First-principles data

La$_{2}$Cu$_{2}$Au (C2/m) by r2SCAN => real dielectric function ε$_{1}$(633 nm) -8.8, imaginary part of the relative permittivity at 633 nm 11
Sc4Co3Pd (P4/mmm) by r2SCAN => real dielectric function ε$_{1}$(633 nm) 3.9, imaginary part of the relative permittivity at 633 nm 13
Ca$_{2}$Rh$_{4}$InGe$_{3}$ (P$\bar{4}$m2) by r2SCAN => real dielectric function ε$_{1}$(633 nm) -6.4, imaginary part of the relative permittivity at 633 nm 16
CaAu$_{2}$Bi (Amm2) by r2SCAN => real dielectric function ε$_{1}$(633 nm) -8.8, imaginary part of the relative permittivity at 633 nm 26